{"compound": "clean W(110)", "system": "reaction Mo(NtBu)2(NMe2)2 → Mo(NtBu)(NMe2)2* + NtBu* (Mo(NtBu)2(NMe2)2 = bis(tert-butylimido)bis(dimethylamido)molybdenum) at a full inhibitor layer of bis(dimethylamino)dimethylsilane (bound by SiMe2(NMe2)2 → SiC4H12N* + C2H6N*; 1.3 per nm²), 1.48 nm² cell", "method": "rev-vdW-DF2//r²SCAN+rVV10", "remark": "not checked against measurements; from a constrained structure, not a true saddle; the inhibitors move aside, over an unknown barrier", "transition-state energy relative to the separated reactants [eV]": 4.56, "surface reaction barrier starting from the adsorbed state [eV]": 5.21, "ΔE‡ shift of the TS level by the inhibitor (inhibited − uninhibited, best site on each) [eV]": 9.01}
{"compound": "bare TiN(100)", "system": "reaction [C5H7O2]* + TiCl4 → Cl* + [C5H7O2]TiCl3* at a full inhibitor layer of acetylacetone (enol) (bound by Hacac → C5H7O2* + ½ H2; 3.4 per nm²), 1.78 nm² cell", "method": "rev-vdW-DF2//r²SCAN+rVV10", "remark": "not checked against measurements; from a constrained structure, not a true saddle; the top may be a constrained point on the way into the layer", "transition-state energy relative to the separated reactants [eV]": 1.15}
{"compound": "amorphous SiO2 with 4.1 OH per nm²", "system": "reaction Ru(tmm)(CO)3 → Ru(tmm)(CO)2* + CO (Ru(tmm)(CO)3 = tricarbonyl(trimethylenemethane)ruthenium) at a full inhibitor layer of butyltrihydroxysilane (bound by Si(nBu)(OH)3 + H* → SiC4H11O2* + H2O; 2.8 per nm²), less one molecule per cell,, 1.45 nm² cell", "method": "ωB97M-V//r²SCAN+rVV10", "remark": "not checked against measurements; one patch of a glass that a learned potential made; the slab has a lower form", "transition-state energy relative to the separated reactants [eV]": 0.86, "surface reaction barrier starting from the adsorbed state [eV]": 1.58, "ΔE‡ shift of the TS level by the inhibitor (inhibited − uninhibited, best site on each) [eV]": 0.02, "reaction energy from the separated reactants to the adsorbed products [eV]": 0.71, "overall reaction energy, separated reactants to separated products [eV]": 0.88}
{"compound": "clean Ru(0001)", "system": "reaction [C2H3O2]* + RuCpEt(CO)2 → [C2H3O2]Ru(C5H5)Et(CO)* + CO (RuCpEt(CO)2 = dicarbonyl(cyclopentadienyl)(ethyl)ruthenium) at a full inhibitor layer of acetic acid (bound by AcOH → C2H3O2* + ½ H2; 7.6 per nm²), less one molecule per cell,, 1.57 nm² cell", "method": "r²SCAN+rVV10", "remark": "not checked against measurements; from a constrained structure, not a true saddle", "transition-state energy relative to the separated reactants [eV]": 2.43, "surface reaction barrier starting from the adsorbed state [eV]": 2.95}
{"compound": "a-Si₃N₄ with 4.3 NH₂/nm² and 4.3 NH/nm²", "system": "reaction [C8H17O3P]H* + MoCl5 → [C8H17O3P]MoCl4* + HCl at a full inhibitor layer of octylphosphonic acid (bound by OctPO3H2 + NH2* → PC8H18O3* + NH3; 4.3 per nm²), less one molecule per cell,, 1.16 nm² cell", "method": "optB88-vdW//r²SCAN+rVV10", "remark": "not checked against measurements; an unconfirmed saddle; its edge-sharing tetrahedra may be unusually reactive; one patch of a glass that a learned potential made; the reference layer relaxed to a lower form; the slab has a lower form", "transition-state energy relative to the separated reactants [eV]": 0.35, "surface reaction barrier starting from the adsorbed state [eV]": 1.06}
{"compound": "amorphous Al2O3 with 7.2 OH per nm²", "system": "reaction O-[C4H12NSi]* + MoO2Cl2 → O-MoOCl2(O[C4H12NSi])* at a full inhibitor layer of bis(dimethylamino)dimethylsilane (bound by SiMe2(NMe2)2 + H* → SiC4H12N* + C2H7N; 1.8 per nm²), 1.11 nm² cell", "method": "rev-vdW-DF2//r²SCAN+rVV10", "remark": "not checked against measurements; one patch of a glass that a learned potential made; the slab has a lower form", "transition-state energy relative to the separated reactants [eV]": 0.71, "surface reaction barrier starting from the adsorbed state [eV]": 1.92, "reaction energy from the separated reactants to the adsorbed products [eV]": -0.83}
{"compound": "bare Mo(110)", "system": "reaction Mo(CO)6 → Mo(CO)5* + CO* at a full inhibitor layer of trimethylamine (bound by NMe3 → C3H8N* + ½ H2; 3.3 per nm²), 1.54 nm² cell", "method": "r²SCAN+rVV10", "remark": "not checked against measurements; the top may be a constrained point on the way into the layer", "transition-state energy relative to the separated reactants [eV]": -0.56, "ΔE‡ shift of the TS level by the inhibitor (inhibited − uninhibited, best site on each) [eV]": 4.75}
{"compound": "bare Cu(111)", "system": "reaction CoCp2 → Co(C5H5)* + C5H5* (CoCp2 = bis(cyclopentadienyl)cobalt) at a full inhibitor layer of aniline (bound by aniline → C6H6N* + ½ H2; 5.4 per nm²), less one molecule per cell,, 1.48 nm² cell", "method": "rev-vdW-DF2//r²SCAN+rVV10", "remark": "not checked against measurements; a surface atom is drawn up, over an unknown barrier; from a constrained structure, not a true saddle", "transition-state energy relative to the separated reactants [eV]": 3.47, "surface reaction barrier starting from the adsorbed state [eV]": 4.24, "ΔE‡ shift of the TS level by the inhibitor (inhibited − uninhibited, best site on each) [eV]": 2.73}
{"compound": "non-crystalline HfO₂ with 6.7 surface OH groups per square nanometer", "system": "reaction O-[C6H11]* + MoCl5 → O-MoCl4* + [C6H11]Cl at a full inhibitor layer of 3-hexyne (bound by hexyne + H* → C6H11*; 2.5 per nm²), less one molecule per cell,, 1.19 nm² cell", "method": "rev-vdW-DF2//r²SCAN+rVV10", "remark": "not checked against measurements; one patch of a glass that a learned potential made", "transition-state energy relative to the separated reactants [eV]": 0.34, "surface reaction barrier starting from the adsorbed state [eV]": 1.46, "reaction energy from the separated reactants to the adsorbed products [eV]": -1.23, "overall reaction energy, separated reactants to separated products [eV]": -0.92}